Simulation summary

* SrZrO₃ in the perovskite structure with 1 Mg and 2 La substituting for Zr and Sr, respectively, per 8 f.u., minimum-energy configuration among those sampled, fully optimized, P1 symmetry, a ≤ b ≤ c in pseudocubic notation, monodomain, clamped-cell response at 0 K: GGA-PBEsol (remark: the same calculation in r2SCAN+rVV10 missed its lab check; the cell is polar, so this may be a frozen ferroelectric's response) minimum eigenvalue of the total (electronic + ionic) dielectric tensor 31.8, intermediate principal value of the static permittivity tensor 32.5, maximum principal static relative permittivity 36.6
* perovskite BaZrO3 with 2 Hf for Zr in 8 formula units, one quasi-random cell, stress-free, space group Cmcm, pseudocubic axes a ≤ b ≤ c, single domain at 0 K and fixed strain: r2SCAN+rVV10 with PBEsol's Born charges and ε∞ (remark: this method missed its lab check; its symmetry isn't settled) minimum eigenvalue of the total (electronic + ionic) dielectric tensor 45.2, intermediate principal value of the static permittivity tensor 45.6, maximum principal static relative permittivity 45.6
* a (100) superlattice of anatase TiO2 and HfO2, 2 and 2 cation planes in turn, stress-free, space group P2/c, the ideal anatase cell's axes, single domain at 0 K and fixed strain: GGA-PBEsol (remark: the same calculation in r2SCAN+rVV10 missed its lab check; functionals give different space groups) minimum eigenvalue of the total (electronic + ionic) dielectric tensor 20.0, intermediate principal value of the static permittivity tensor 24.8, maximum principal static relative permittivity 67.1
* BaTiO₃ in the perovskite structure with 4 La and 4 Ga substituting for Ba and Ti, respectively, per 8 f.u., one SQS realization, stress-free, space group Cc, pseudocubic lattice axes a ≤ b ≤ c, monodomain at 0 K, mechanically clamped: r2SCAN+rVV10 with PBEsol's Born charges and ε∞ (remark: this method missed its lab check) minimum eigenvalue of the total (electronic + ionic) dielectric tensor 63.7, intermediate principal value of the static permittivity tensor 75.9, maximum principal static relative permittivity 87.0
* defective SrZrO₃ in the perovskite structure with 1 O vacancy and 2 Zr-site Ga per 8 f.u., lowest-energy configuration found, zero stress, Amm2, pseudocubic axes a ≤ b ≤ c, single domain at 0 K, clamped strain: r2SCAN+rVV10 with PBEsol's Born charges and ε∞ (remark: this method missed its lab check; the cell is polar, so this may be a frozen ferroelectric's response) minimum eigenvalue of the total (electronic + ionic) dielectric tensor 23.7, intermediate principal value of the static permittivity tensor 33.7, maximum principal static relative permittivity 37.6
* rutile TiO2 with 3 B for Ti and 1 interstitial B in 12 formula units, lowest arrangement found, stress-free, space group P1, the ideal rutile cell's axes a ≤ b, single domain at 0 K and fixed strain: LDA (remark: the same calculation in r2SCAN+rVV10 missed its lab check; the rutile cell is partly reconstructed; the rutile cell can't hold a distortion that may lower it; the cell is polar, so this may be a frozen ferroelectric's response; undoped rutile TiO2 comes out much too soft) minimum eigenvalue of the total (electronic + ionic) dielectric tensor 34.8, intermediate principal value of the static permittivity tensor 36.4, maximum principal static relative permittivity 61.2
* perovskite SrZrO₃:Mg,Ta (1 Mg_Zr + 2 Ta_Zr per 8 f.u.), lowest-energy arrangement found, stress-free, space group P1̄, pseudocubic axes with a ≤ b ≤ c, single domain at 0 K, clamped strain: r2SCAN+rVV10 with PBEsol's Born charges and ε∞ (remark: this method missed its lab check) minimum eigenvalue of the total (electronic + ionic) dielectric tensor 32.0, intermediate principal value of the static permittivity tensor 34.3, maximum principal static relative permittivity 46.1
* (110)-oriented SrTiO₃/SrHfO₃ perovskite superlattice, m = 1, n = 3 alternating cation planes, zero-stress cell, space group P21, pseudocubic axes with a ≤ b, one domain, 0 K, fixed strain: r2SCAN+rVV10 with PBEsol's Born charges and ε∞ (remark: not checked against measurements; the cell is polar, so this may be a frozen ferroelectric's response; omits the quantum motion that keeps real SrTiO3 non-polar) minimum eigenvalue of the total (electronic + ionic) dielectric tensor 26.6, intermediate principal value of the static permittivity tensor 32.8, maximum principal static relative permittivity 37.3
* rutile TiO2 with 1 B for Ti and 1 F for O in 16 formula units, lowest arrangement found, stress-free, space group P1, the ideal rutile cell's axes a ≤ b, single domain at 0 K and fixed strain: GGA-PBEsol (remark: the same calculation in r2SCAN+rVV10 missed its lab check; the rutile cell can't hold a distortion that may lower it; the cell is polar, so this may be a frozen ferroelectric's response; undoped rutile TiO2 comes out much too soft) minimum eigenvalue of the total (electronic + ionic) dielectric tensor 125, intermediate principal value of the static permittivity tensor 134, maximum principal static relative permittivity 246
* SrTiO₃ in the perovskite structure with 1 Na and 1 Ta substituting for Sr and Ti, respectively, per 8 f.u., one SQS cell, no residual stress, Cm, pseudocubic axes a ≤ b ≤ c, single domain, 0 K, strain held fixed: r2SCAN+rVV10 with PBEsol's Born charges and ε∞ (remark: this method missed its lab check; a very soft mode makes the permittivity uncertain along one axis; the cell is polar, so this may be a frozen ferroelectric's response; omits the quantum motion that keeps real SrTiO3 non-polar) minimum eigenvalue of the total (electronic + ionic) dielectric tensor 87.2, intermediate principal value of the static permittivity tensor 130, maximum principal static relative permittivity 162
* Sn-substituted perovskite SrZrO₃ (2 Sn on Zr sites per 8 formula units), single quasirandom supercell, lattice fixed at its zero-stress parameters, P21/m phase, a ≤ b ≤ c in pseudocubic notation, single-domain state at 0 K: LDA (remark: the same calculation in r2SCAN+rVV10 missed its lab check) minimum eigenvalue of the total (electronic + ionic) dielectric tensor 23.7, intermediate principal value of the static permittivity tensor 26.8, maximum principal static relative permittivity 29.3
* K/Nb co-doped perovskite BaTiO₃ (1 K_Ba + 1 Nb_Ti per 8 f.u.), one SQS cell, no residual stress, Cm, pseudocubic axes a ≤ b ≤ c, single domain, 0 K, strain held fixed: r2SCAN+rVV10 with PBEsol's Born charges and ε∞ (remark: this method missed its lab check; the cell is polar, so this may be a frozen ferroelectric's response) minimum eigenvalue of the total (electronic + ionic) dielectric tensor 39.7, intermediate principal value of the static permittivity tensor 66.5, maximum principal static relative permittivity 75.4
* rutile TiO2 with 2 Sc for Ti and 1 W for Ti in 16 formula units, lowest arrangement found, stress-free, space group Cm, the ideal rutile cell's axes a ≤ b, single domain at 0 K and fixed strain: LDA (remark: the same calculation in r2SCAN+rVV10 missed its lab check; the rutile cell can't hold a distortion that may lower it; functionals disagree on how polar it is; the cell is polar, so this may be a frozen ferroelectric's response; undoped rutile TiO2 comes out much too soft) minimum eigenvalue of the total (electronic + ionic) dielectric tensor 166, intermediate principal value of the static permittivity tensor 230, maximum principal static relative permittivity 840
* BaTiO₃ in the perovskite structure with 2 La and 2 Sc substituting for Ba and Ti, respectively, per 8 f.u., one SQS cell, no residual stress, Cm, pseudocubic axes a ≤ b ≤ c, single domain, 0 K, strain held fixed: GGA-PBEsol (remark: the same calculation in r2SCAN+rVV10 missed its lab check; the cell is polar, so this may be a frozen ferroelectric's response) minimum eigenvalue of the total (electronic + ionic) dielectric tensor 36.5, intermediate principal value of the static permittivity tensor 63.4, maximum principal static relative permittivity 80.7
* BaZrO₃ in the perovskite structure with 1 Y and 1 F substituting for Zr and O, respectively, per 8 f.u., most stable configuration found, fully relaxed cell, monoclinic Cm, pseudocubic a ≤ b ≤ c, monodomain, constant strain, T = 0 K: GGA-PBEsol (remark: the same calculation in r2SCAN+rVV10 missed its lab check; the cell is polar, so this may be a frozen ferroelectric's response) minimum eigenvalue of the total (electronic + ionic) dielectric tensor 41.6, intermediate principal value of the static permittivity tensor 52.3, maximum principal static relative permittivity 54.3
* CaTiO₃ (perovskite, 8 f.u.) with In-for-Ti substitution (×1) and interstitial H (×1), minimum-energy configuration among those sampled, fully optimized, P1 symmetry, a ≤ b ≤ c in pseudocubic notation, monodomain, clamped-cell response at 0 K: LDA (remark: the same calculation in r2SCAN+rVV10 missed its lab check; the cell is polar, so this may be a frozen ferroelectric's response; r2SCAN+rVV10 overestimates undoped CaTiO3's permittivity) minimum eigenvalue of the total (electronic + ionic) dielectric tensor 66.0, intermediate principal value of the static permittivity tensor 93.8, maximum principal static relative permittivity 148